Simulation summary

formula; symmetry; case; theory; result
Ir2Mn2LaCa3O12; P1, No. 1; -; r2SCAN+U; "sizes of spin moments (with spin-orbit coupling, Mn) 3.38 μB; sizes of spin moments (with spin-orbit coupling, Ir) 0.52 μB; net spin moment (with spin-orbit coupling) 5.36 μB per formula unit"
Zr3C2; Fddd, No. 70; -; r2SCAN; "permittivity at 633 nm (ε1) 2.4; permittivity at 633 nm (ε2) 14"
C5H9GdN2O8; C2221, No. 20; 155Gd Mössbauer spectrum; r2SCAN+rVV10; "isomer shift against a source in SmPd3 (Gd) 0.58 mm/s; quadrupole coupling (Gd) 4.12 mm/s; field gradient Vzz (Gd) 9.36 ×10²¹ V/m²; field gradient's asymmetry (Gd) 0.62"
PbFeNpO6; P-31c; -; r2SCAN+U shifted to the HSE06 gap; "calculated onset above band gap 0.08 eV; onset of direct absorption at 10 per μm 2.96 eV; direct absorption at 589 nm 2.4 per μm; efficiency of an ideal solar cell 0.5 μm thick by direct absorption 19.0 %"
Al3Cr4Zr2C3 i-MAX phase; -; -; r2SCAN; bulk modulus 150 GPa
NiFr2Cl4; I4/mmm, No. 139; -; HSE06; "calculated least direct gap 4.17 eV; calculated band gap with spin-orbit coupling 4.02 eV"
GdNiP; P63/mmc; -; r2SCAN; "shear modulus 65.3 GPa; Young's modulus 167 GPa; Poisson ratio 0.28; density 7.92 g/cm³; hydrostatic bulk modulus 125 GPa; universal anisotropy index 0.14"
Bi2AsSe; R-3m, No. 166; -; r2SCAN+rVV10; "states at the Fermi level per eV per atom of its element (Bi 6s) 0.010; states at the Fermi level per eV per atom of its element (Bi 6p) 0.72; states at the Fermi level per eV per atom of its element (As 4s) 0.078; states at the Fermi level per eV per atom of its element (As 4p) 0.12; states at the Fermi level per eV per atom of its element (Se 4p) 0.15"
La5PTe4; I4/mmm, No. 139; -; r2SCAN+rVV10; formation energy -1.84 eV/atom
Rb3Ac2NpS6; C2/m; -; r2SCAN+rVV10; "energy above hull 6 meV/atom; cohesive energy 4.89 eV/atom; density 5.05 g/cm³; formation energy with spin-orbit coupling -2.072 eV/atom"
Ga2CuPd2Mg; P-3m1, No. 164; -; r2SCAN; "shear modulus 34.6 GPa; Young's modulus 92.0 GPa; Poisson ratio 0.33; density 8.38 g/cm³; hydrostatic bulk modulus 88.4 GPa; universal anisotropy index 1.8"
NaRh6Si4; P-6m2; -; r2SCAN; "plasma frequency 2.83 eV; rms Fermi velocity 3.75 ×10⁵ m/s; resistivity times mean free path 27.0 ×10⁻¹⁶ Ω m²; lowest plasma frequency 2.53 eV; highest plasma frequency 3.36 eV; resistivity times mean free path along best axis 20.9 ×10⁻¹⁶ Ω m²"
C12H10O12Pb3; C2/c, No. 15; -; r2SCAN shifted to the HSE06 gap with spin–orbit coupling; "refractive index at long wavelengths 1.84; electronic permittivity 3.40; refractive index at 589 nm 1.88; birefringence at long wavelengths 0.053; birefringence at 589 nm 0.056; Abbe number 32"
Rh4ZrMg3; P4/mmm, No. 123; -; r2SCAN; "plasma frequency 5.04 eV; rms Fermi velocity 6.46 ×10⁵ m/s; resistivity times mean free path 12.9 ×10⁻¹⁶ Ω m²; lowest plasma frequency 5.01 eV; highest plasma frequency 5.06 eV; resistivity times mean free path along best axis 12.7 ×10⁻¹⁶ Ω m²"
SiO2; C2/m, No. 12; -; r2SCAN shifted to the HSE06 gap; "onset of direct absorption at 1 per μm 9.14 eV; calculated onset above band gap 1.80 eV; onset of direct absorption at 10 per μm 9.43 eV; direct absorption at 589 nm 0.00 per μm; efficiency of an ideal solar cell 0.5 μm thick by direct absorption 0.0 %"
Cu8SiS6; Pmn21; -; r2SCAN; "electron density of states mass 0.29 m_e; effective density of conduction states at 300 K 3.9e+18 per cm³; distance to the next conduction band 0.83 eV; hole mass 2.0 m_e; hole density of states mass 2.1 m_e; effective density of valence states at 300 K 7.6e+19 per cm³"